Relaxed structures from a DFT study of atomic O adsorbed on Rh(111) precovered with 2.5 Me-amd per nm²

They can include metastable forms and reference structures, such as a clean host or a free molecule. Learned potentials proposed many of the starting structures, and made any amorphous part.

A slab (C16H36N8ORh100), relaxed in rev-vdW-DF2 with the first 50 atoms held:
161
Lattice="13.4753 0 0 -6.7377 11.67 0 0 0 25" pbc="T T F"
Rh 0 1.556 6
Rh 2.695 1.556 6
Rh 5.39 1.556 6
Rh 8.085 1.556 6
Rh 10.78 1.556 6
Rh -1.347 3.89 6
Rh 1.348 3.89 6
Rh 4.043 3.89 6
Rh 6.738 3.89 6
Rh 9.433 3.89 6
Rh -2.695 6.224 6
Rh 0 6.224 6
Rh 2.695 6.224 6
Rh 5.39 6.224 6
Rh 8.085 6.224 6
Rh -4.043 8.558 6
Rh -1.347 8.558 6
Rh 1.348 8.558 6
Rh 4.043 8.558 6
Rh 6.738 8.558 6
Rh -5.39 10.892 6
Rh -2.695 10.892 6
Rh 0 10.892 6
Rh 2.695 10.892 6
Rh 5.39 10.892 6
Rh 1.348 0.778 8.2
Rh 4.043 0.778 8.2
Rh 6.738 0.778 8.2
Rh 9.433 0.778 8.2
Rh 12.128 0.778 8.2
Rh 0 3.112 8.2
Rh 2.695 3.112 8.2
Rh 5.39 3.112 8.2
Rh 8.085 3.112 8.2
Rh 10.78 3.112 8.2
Rh -1.347 5.446 8.2
Rh 1.348 5.446 8.2
Rh 4.043 5.446 8.2
Rh 6.738 5.446 8.2
Rh 9.433 5.446 8.2
Rh -2.695 7.78 8.2
Rh 0 7.78 8.2
Rh 2.695 7.78 8.2
Rh 5.39 7.78 8.2
Rh 8.085 7.78 8.2
Rh -4.043 10.114 8.2
Rh -1.347 10.114 8.2
Rh 1.348 10.114 8.2
Rh 4.043 10.114 8.2
Rh 6.738 10.114 8.2
Rh 1.347 2.334 10.341
Rh 6.742 2.333 10.344
Rh -4.042 7.004 10.341
Rh 2.697 9.335 10.314
Rh -1.349 2.347 10.375
Rh 4.04 2.345 10.369
Rh 9.432 2.349 10.38
Rh -2.692 4.67 10.374
Rh -0.012 4.669 10.373
Rh 2.694 4.668 10.375
Rh 5.381 4.667 10.379
Rh 8.097 4.665 10.37
Rh -1.343 7.016 10.374
Rh 1.358 6.999 10.383
Rh 4.023 7.001 10.394
Rh 6.73 7.014 10.379
Rh -5.388 9.334 10.371
Rh -2.681 9.327 10.366
Rh 0.008 9.332 10.389
Rh 5.396 9.322 10.393
Rh -6.725 11.658 10.369
Rh -4.047 11.658 10.372
Rh -1.337 11.664 10.369
Rh 1.341 11.655 10.39
Rh 4.045 11.669 10.364
Rh 10.771 1.524 12.52
Rh 0.001 1.554 12.508
Rh 2.684 1.556 12.503
Rh 5.388 1.562 12.501
Rh 8.086 1.561 12.518
Rh 1.326 3.866 12.501
Rh 6.749 3.889 12.504
Rh -2.701 6.242 12.507
Rh 0 6.227 12.504
Rh 5.413 6.232 12.511
Rh 8.096 6.228 12.504
Rh -4.031 8.546 12.499
Rh 1.354 8.548 12.549
Rh -2.712 10.906 12.5
Rh 5.396 10.927 12.513
Rh -1.354 3.883 12.637
Rh 4.055 3.881 12.645
Rh -1.349 8.566 12.639
Rh 4.056 8.55 12.582
Rh 6.74 8.565 12.645
Rh -5.394 10.889 12.643
Rh -0.044 10.906 12.644
Rh 2.704 10.925 12.594
Rh 9.448 3.895 12.653
Rh 2.7 6.166 12.658
O 2.7 9.361 13.823
N -1.498 3.852 14.678
N 4.002 3.998 14.686
N 9.649 3.968 14.691
N 2.71 5.939 14.701
N -1.304 8.726 14.681
N 6.841 8.717 14.681
N -5.389 10.689 14.677
N -0.112 10.732 14.682
H 2.17 0.935 14.827
H 7.457 0.973 14.82
H 4.903 2.112 14.781
H 0.587 4.008 14.795
H 7.61 4.401 14.807
H -2.697 7.169 14.802
H 5.416 7.194 14.819
H 1.141 7.308 14.862
C 10.814 3.835 15.335
C 3.414 5.002 15.345
C 7.565 9.64 15.322
C -0.617 9.676 15.327
C 2.088 0.019 15.437
C -0.261 3.718 15.44
C 7.337 0.076 15.452
C 4.668 2.954 15.457
C 8.424 4.078 15.476
C 1.943 6.897 15.493
C -1.96 7.674 15.451
C 6.164 7.686 15.462
H -3.616 11.358 15.665
H 1.614 11.411 15.738
H -0.083 2.675 15.767
H -1.248 6.899 15.797
H 6.862 6.902 15.816
H 2.558 7.755 15.824
H 8.123 3.111 15.924
H 5.623 3.295 15.899
H 4.022 2.559 16.262
H -0.245 4.382 16.324
H 8.513 4.832 16.28
H -2.51 8.076 16.322
H 5.625 8.112 16.328
H 1.577 0.292 16.378
H 6.78 0.378 16.357
H 1.473 6.42 16.37
C 10.824 3.657 16.839
C 7.813 9.493 16.809
C -0.391 9.554 16.82
C 3.559 5.084 16.851
H 11.613 2.956 17.14
H 7.746 8.444 17.118
H -4.663 9.86 17.073
H 0.619 9.894 17.08
H 9.87 3.266 17.205
H 4.516 4.66 17.174
H 3.516 6.125 17.192
H -0.497 8.519 17.158
H 2.757 4.527 17.366
H -2.458 4.614 17.354
H 7.08 10.066 17.4
H -1.106 10.173 17.39

A slab (C16H36N8ORh100), relaxed in rev-vdW-DF2 with the first 50 atoms held:
161
Lattice="13.4753 0 0 -6.7377 11.67 0 0 0 25" pbc="T T F"
Rh 0 1.556 6
Rh 2.695 1.556 6
Rh 5.39 1.556 6
Rh 8.085 1.556 6
Rh 10.78 1.556 6
Rh -1.347 3.89 6
Rh 1.348 3.89 6
Rh 4.043 3.89 6
Rh 6.738 3.89 6
Rh 9.433 3.89 6
Rh -2.695 6.224 6
Rh 0 6.224 6
Rh 2.695 6.224 6
Rh 5.39 6.224 6
Rh 8.085 6.224 6
Rh -4.043 8.558 6
Rh -1.347 8.558 6
Rh 1.348 8.558 6
Rh 4.043 8.558 6
Rh 6.738 8.558 6
Rh -5.39 10.892 6
Rh -2.695 10.892 6
Rh 0 10.892 6
Rh 2.695 10.892 6
Rh 5.39 10.892 6
Rh 1.348 0.778 8.2
Rh 4.043 0.778 8.2
Rh 6.738 0.778 8.2
Rh 9.433 0.778 8.2
Rh 12.128 0.778 8.2
Rh 0 3.112 8.2
Rh 2.695 3.112 8.2
Rh 5.39 3.112 8.2
Rh 8.085 3.112 8.2
Rh 10.78 3.112 8.2
Rh -1.347 5.446 8.2
Rh 1.348 5.446 8.2
Rh 4.043 5.446 8.2
Rh 6.738 5.446 8.2
Rh 9.433 5.446 8.2
Rh -2.695 7.78 8.2
Rh 0 7.78 8.2
Rh 2.695 7.78 8.2
Rh 5.39 7.78 8.2
Rh 8.085 7.78 8.2
Rh -4.043 10.114 8.2
Rh -1.347 10.114 8.2
Rh 1.348 10.114 8.2
Rh 4.043 10.114 8.2
Rh 6.738 10.114 8.2
Rh 10.78 0.001 10.345
Rh 4.044 2.329 10.345
Rh 6.739 7.003 10.342
Rh -1.347 11.669 10.347
Rh 8.073 0.005 10.4
Rh -1.345 2.348 10.371
Rh 1.352 2.347 10.376
Rh 6.739 2.332 10.373
Rh 9.418 2.323 10.374
Rh -2.682 4.663 10.377
Rh 0.002 4.675 10.37
Rh 2.685 4.668 10.376
Rh 5.404 4.658 10.375
Rh 8.08 4.661 10.373
Rh -4.043 7.013 10.374
Rh -1.345 7.019 10.366
Rh 1.349 7.012 10.37
Rh 4.043 7.013 10.374
Rh -2.706 9.329 10.369
Rh 0.022 9.332 10.372
Rh 2.698 9.339 10.375
Rh 5.38 9.33 10.367
Rh 8.084 9.335 10.371
Rh -6.716 11.664 10.377
Rh -4.043 11.653 10.395
Rh -0.011 1.532 12.504
Rh 2.716 1.55 12.508
Rh 10.789 1.545 12.51
Rh 5.371 1.598 12.515
Rh 4.039 3.886 12.507
Rh 9.452 3.911 12.505
Rh -2.691 6.238 12.508
Rh -0.012 6.244 12.502
Rh 2.7 6.198 12.507
Rh 5.393 6.219 12.507
Rh 8.082 6.221 12.507
Rh 6.714 8.545 12.496
Rh 2.694 10.909 12.505
Rh 5.381 10.901 12.508
Rh 8.079 1.559 12.634
Rh -1.342 3.88 12.647
Rh 1.341 3.885 12.641
Rh -4.088 8.54 12.642
Rh -1.349 8.561 12.569
Rh 4.046 8.555 12.642
Rh -5.376 10.888 12.633
Rh -2.683 10.923 12.594
Rh 0.003 10.891 12.587
Rh 6.754 3.895 12.653
Rh 1.388 8.519 12.651
O -1.353 10.123 13.862
N 7.975 1.69 14.678
N -1.169 3.849 14.685
N 6.885 3.752 14.692
N 1.161 3.952 14.681
N 1.597 8.347 14.686
N 3.909 8.633 14.678
N -4.206 8.692 14.678
N -5.267 10.769 14.673
H 9.221 0.013 14.807
H 0.839 1.094 14.757
H 10.266 3.394 14.804
H 3.231 3.701 14.821
H 6.238 5.736 14.815
H -2.991 6.996 14.788
H -0.277 7.435 14.833
H 5.997 8.603 14.793
C 7.351 2.674 15.333
C -0.007 3.991 15.332
C 2.745 8.569 15.333
C -4.773 9.713 15.327
C 0.985 0.241 15.442
C 8.498 0.56 15.439
C 2.397 4.057 15.449
C 5.134 8.834 15.441
C 11.077 3.741 15.466
C 6.354 4.862 15.478
C -3.616 7.611 15.458
C 0.402 8.034 15.465
H 2.624 5.106 15.727
H 0.962 11.515 15.716
H -0.158 8.943 15.752
H 5.251 9.884 15.772
H 0.008 0.04 15.924
H 5.357 4.64 15.903
H -2.715 4.714 15.891
H 9.09 6.939 15.89
H 1.712 0.561 16.212
H 9.035 0.883 16.349
H 11.172 3.006 16.286
H 7.037 5.154 16.296
H -2.964 7.988 16.267
H 5.192 8.168 16.322
H 2.38 3.433 16.36
H 0.637 7.437 16.362
C 7.171 2.558 16.832
C -0.013 4.202 16.832
C 2.733 8.773 16.835
C -4.855 9.665 16.838
H 6.968 1.517 17.114
H 0.82 4.845 17.139
H 3.484 9.518 17.125
H 6.337 3.172 17.183
H -0.945 4.676 17.16
H 8.457 8.639 17.188
H 1.755 9.127 17.177
H -5.675 10.286 17.215
H -3.919 10.029 17.295
H 8.079 2.878 17.372
H 0.086 3.245 17.373
H 2.967 7.84 17.377

A slab (C16H36N8ORh100), relaxed in rev-vdW-DF2 with the first 50 atoms held:
161
Lattice="13.4753 0 0 -6.7377 11.67 0 0 0 25" pbc="T T F"
Rh 0 1.556 6
Rh 2.695 1.556 6
Rh 5.39 1.556 6
Rh 8.085 1.556 6
Rh 10.78 1.556 6
Rh -1.347 3.89 6
Rh 1.348 3.89 6
Rh 4.043 3.89 6
Rh 6.738 3.89 6
Rh 9.433 3.89 6
Rh -2.695 6.224 6
Rh 0 6.224 6
Rh 2.695 6.224 6
Rh 5.39 6.224 6
Rh 8.085 6.224 6
Rh -4.043 8.558 6
Rh -1.347 8.558 6
Rh 1.348 8.558 6
Rh 4.043 8.558 6
Rh 6.738 8.558 6
Rh -5.39 10.892 6
Rh -2.695 10.892 6
Rh 0 10.892 6
Rh 2.695 10.892 6
Rh 5.39 10.892 6
Rh 1.348 0.778 8.2
Rh 4.043 0.778 8.2
Rh 6.738 0.778 8.2
Rh 9.433 0.778 8.2
Rh 12.128 0.778 8.2
Rh 0 3.112 8.2
Rh 2.695 3.112 8.2
Rh 5.39 3.112 8.2
Rh 8.085 3.112 8.2
Rh 10.78 3.112 8.2
Rh -1.347 5.446 8.2
Rh 1.348 5.446 8.2
Rh 4.043 5.446 8.2
Rh 6.738 5.446 8.2
Rh 9.433 5.446 8.2
Rh -2.695 7.78 8.2
Rh 0 7.78 8.2
Rh 2.695 7.78 8.2
Rh 5.39 7.78 8.2
Rh 8.085 7.78 8.2
Rh -4.043 10.114 8.2
Rh -1.347 10.114 8.2
Rh 1.348 10.114 8.2
Rh 4.043 10.114 8.2
Rh 6.738 10.114 8.2
Rh -2.694 4.67 10.34
Rh 4.042 7.002 10.339
Rh 5.393 9.344 10.348
Rh -4.047 11.666 10.346
Rh 1.35 11.667 10.347
Rh -0.001 0.013 10.374
Rh 5.388 0.012 10.373
Rh 10.779 0.014 10.379
Rh -1.345 2.338 10.369
Rh 1.334 2.329 10.372
Rh 4.044 2.336 10.377
Rh 6.726 2.334 10.377
Rh 9.446 2.328 10.373
Rh 0.003 4.684 10.373
Rh 2.706 4.658 10.37
Rh 5.377 4.675 10.394
Rh 8.079 4.677 10.377
Rh -4.04 7.003 10.37
Rh -1.333 6.996 10.366
Rh 1.352 7 10.374
Rh 6.751 6.992 10.366
Rh -2.704 9.324 10.378
Rh 0.015 9.331 10.376
Rh 2.696 9.322 10.401
Rh 8.086 9.321 10.399
Rh 2.675 1.541 12.505
Rh 8.092 1.556 12.51
Rh -1.349 3.91 12.503
Rh 1.345 3.885 12.501
Rh 6.76 3.903 12.505
Rh 9.445 3.888 12.505
Rh -2.677 6.215 12.496
Rh 2.674 6.19 12.498
Rh -1.362 8.575 12.506
Rh -5.404 10.88 12.512
Rh -2.702 10.898 12.505
Rh -0.004 10.9 12.508
Rh 2.701 10.883 12.512
Rh 5.386 10.91 12.515
Rh 0 1.554 12.639
Rh 4.055 3.889 12.634
Rh -0.006 6.238 12.646
Rh 5.39 6.226 12.575
Rh 8.128 6.209 12.639
Rh -4.058 8.555 12.634
Rh 1.346 8.554 12.644
Rh 4.037 8.556 12.591
Rh 6.716 8.572 12.595
Rh 5.388 1.561 12.655
Rh 10.787 1.558 12.653
O 5.369 7.775 13.872
N -0.15 1.549 14.681
N 10.993 1.599 14.69
N 5.278 1.731 14.697
N 4.125 3.759 14.677
N 0.045 6.392 14.687
N 8.216 6.364 14.674
N -4.067 8.368 14.67
N 1.262 8.383 14.685
H 1.913 1.196 14.766
H 8.916 1.418 14.812
H -1.326 4.816 14.797
H 6.818 4.816 14.789
H 2.813 5.384 14.771
H -3.272 10.297 14.802
H 2.081 10.3 14.818
H -0.675 11.465 14.827
C 12.164 1.636 15.336
C 4.76 2.785 15.338
C 0.729 7.342 15.335
C 8.889 7.32 15.319
C 1.091 1.484 15.446
C 3.529 4.859 15.429
C -3.385 9.402 15.438
C 5.866 0.654 15.49
C 9.767 1.64 15.478
C -0.614 5.343 15.457
C 7.527 5.342 15.451
C 1.955 9.409 15.457
H -2.366 9.091 15.743
H 0.103 4.587 15.834
H 4.28 5.606 15.751
H 2.968 9.085 15.762
H 6.831 0.944 15.947
H 1.365 2.463 15.885
H 9.583 2.642 15.914
H 8.223 4.58 15.853
H 1.048 0.724 16.248
H 5.184 0.309 16.29
H 9.765 0.889 16.289
H 2.964 4.503 16.31
H -1.192 5.749 16.308
H 6.944 5.779 16.282
H -3.957 9.704 16.334
H 1.382 9.719 16.349
C 12.163 1.776 16.844
C 4.901 2.878 16.843
C 0.917 7.241 16.835
C 9.078 7.215 16.818
H -3.42 7.614 17.115
H 1.917 7.592 17.121
H -0.37 2.195 17.21
H 5.825 2.397 17.183
H 11.35 2.434 17.173
H 4.922 3.922 17.175
H 0.807 6.21 17.184
H 9.022 6.174 17.153
H 12.016 0.797 17.331
H 4.059 2.379 17.354
H 8.305 7.787 17.359
H 0.181 7.862 17.375

A slab (C16H36N8ORh100), relaxed in rev-vdW-DF2 with the first 50 atoms held:
161
Lattice="13.4753 0 0 -6.7377 11.67 0 0 0 25" pbc="T T F"
Rh 0 1.556 6
Rh 2.695 1.556 6
Rh 5.39 1.556 6
Rh 8.085 1.556 6
Rh 10.78 1.556 6
Rh -1.347 3.89 6
Rh 1.348 3.89 6
Rh 4.043 3.89 6
Rh 6.738 3.89 6
Rh 9.433 3.89 6
Rh -2.695 6.224 6
Rh 0 6.224 6
Rh 2.695 6.224 6
Rh 5.39 6.224 6
Rh 8.085 6.224 6
Rh -4.043 8.558 6
Rh -1.347 8.558 6
Rh 1.348 8.558 6
Rh 4.043 8.558 6
Rh 6.738 8.558 6
Rh -5.39 10.892 6
Rh -2.695 10.892 6
Rh 0 10.892 6
Rh 2.695 10.892 6
Rh 5.39 10.892 6
Rh 1.348 0.778 8.2
Rh 4.043 0.778 8.2
Rh 6.738 0.778 8.2
Rh 9.433 0.778 8.2
Rh 12.128 0.778 8.2
Rh 0 3.112 8.2
Rh 2.695 3.112 8.2
Rh 5.39 3.112 8.2
Rh 8.085 3.112 8.2
Rh 10.78 3.112 8.2
Rh -1.347 5.446 8.2
Rh 1.348 5.446 8.2
Rh 4.043 5.446 8.2
Rh 6.738 5.446 8.2
Rh 9.433 5.446 8.2
Rh -2.695 7.78 8.2
Rh 0 7.78 8.2
Rh 2.695 7.78 8.2
Rh 5.39 7.78 8.2
Rh 8.085 7.78 8.2
Rh -4.043 10.114 8.2
Rh -1.347 10.114 8.2
Rh 1.348 10.114 8.2
Rh 4.043 10.114 8.2
Rh 6.738 10.114 8.2
Rh 10.782 0.002 10.345
Rh 8.086 4.668 10.342
Rh 1.341 7.001 10.319
Rh -2.69 9.336 10.339
Rh 2.699 0.002 10.37
Rh 1.364 2.331 10.365
Rh 4.04 2.328 10.378
Rh 6.748 2.326 10.372
Rh 9.42 2.327 10.374
Rh -1.345 2.351 10.379
Rh -0.014 4.668 10.392
Rh 2.688 4.678 10.358
Rh 5.386 4.681 10.373
Rh 10.779 4.665 10.372
Rh -4.03 6.993 10.374
Rh -1.352 6.992 10.394
Rh 4.036 6.999 10.396
Rh 6.729 6.997 10.375
Rh 0.011 9.344 10.393
Rh 2.702 9.323 10.385
Rh 5.378 9.329 10.368
Rh -5.393 9.35 10.376
Rh -6.722 11.663 10.368
Rh -1.332 11.661 10.37
Rh 1.352 11.665 10.374
Rh 10.777 1.549 12.511
Rh -0.028 1.557 12.503
Rh 5.379 1.568 12.505
Rh 1.351 3.86 12.502
Rh 4.03 3.901 12.507
Rh 6.736 3.892 12.505
Rh 9.407 3.882 12.504
Rh 8.089 6.218 12.507
Rh -4.039 8.558 12.504
Rh -1.377 8.577 12.509
Rh 6.77 8.566 12.501
Rh -2.685 10.885 12.498
Rh 2.718 10.891 12.505
Rh 5.387 10.911 12.509
Rh 2.695 1.551 12.642
Rh -1.347 3.898 12.64
Rh -2.69 6.214 12.647
Rh 0.013 6.236 12.587
Rh 2.692 6.197 12.595
Rh 5.398 6.236 12.641
Rh 1.35 8.568 12.575
Rh 4.094 8.575 12.636
Rh -5.386 10.902 12.646
Rh 0.002 10.897 12.639
Rh 8.075 1.554 12.651
O 1.363 7.025 13.855
N 2.673 1.372 14.68
N 8.005 1.389 14.688
N -1.406 4.044 14.681
N -2.643 6.022 14.687
N 5.339 6.409 14.682
N 4.172 8.429 14.675
N -5.317 11.076 14.685
N 0.065 11.06 14.682
H 0.003 2.498 14.773
H 3.487 3.293 14.829
H 8.825 3.308 14.824
H 6.14 4.48 14.805
H -3.51 7.919 14.811
H -1.306 9.487 14.789
H 6.735 9.552 14.813
H 2.811 10.012 14.774
C 2.141 0.332 15.328
C 7.48 0.34 15.334
C -2.075 4.998 15.334
C 4.808 7.452 15.328
C 3.408 2.377 15.44
C -0.685 3.033 15.45
C 3.504 9.474 15.444
C -0.575 9.992 15.445
C 8.681 2.422 15.465
C 5.978 5.354 15.46
C -3.308 7.057 15.469
C 7.459 10.062 15.469
H 4.441 2.048 15.672
H 9.685 2.097 15.802
H 6.971 5.659 15.845
H 0.148 9.221 15.775
H 4.216 10.221 15.847
H 12.112 2.275 15.887
H 9.19 6.718 15.867
H -5.333 9.288 15.868
H 8.09 2.738 16.344
H -0.072 3.482 16.253
H 5.349 5.022 16.306
H -2.683 7.415 16.308
H 2.902 9.057 16.27
H -1.131 10.377 16.319
H 6.894 10.507 16.308
H 2.893 2.651 16.378
C 2.368 0.199 16.82
C 7.671 0.232 16.833
C -2.202 4.923 16.842
C 4.946 7.529 16.835
H 3.371 0.55 17.09
H 8.657 0.612 17.126
H -4.462 10.827 17.145
H -2.088 3.896 17.203
H 10.293 5.291 17.168
H 5.906 7.111 17.16
H 4.89 8.563 17.188
H 0.858 10.863 17.17
H -1.433 5.542 17.335
H 4.146 6.957 17.335
H 1.64 0.797 17.395
H 6.914 0.821 17.378
